| compound | case | method | remark | ¹⁷O NMR quadrupolar coupling parameter C_Q [MHz] |
|---|---|---|---|---|
| amorphous InGaZnO4 of low density (5.53 g/cm³) | O atom (bonded to 2 In, 1 Ga and 1 Zn; 2.37 Å from the defect) at an O vacancy (charge +2; the missing O was bonded to 3 Ga and 1 Zn; nearest metals Ga at 2.1 Å, Zn at 2.3 Å, Ga at 2.4 Å, Ga at 2.4 Å and Ga at 3.1 Å) | LAK on r²SCAN geometries | such values missed their lab check; a learned potential made the glass | 3.38 |
| amorphous In-Ga-Zn-O (In:Ga:Zn = 2:1:1) | O atom (bonded to 2 In and 1 Ga at 1.82 to 2.12 Å), defect-free, quenched sample 7 | HSE06 on r²SCAN geometries | such values missed their lab check; a learned potential made the glass; the sign means little, as η is near 1 | -3.49 |
| amorphous In-Ga-Zn oxide (In:Ga:Zn = 4:2:3) | O atom (bonded to 4 In at 2.20 to 2.40 Å), defect-free, quenched sample 3 | HSE06 on r²SCAN geometries | such values missed their lab check; a learned potential made the glass | -2.64 |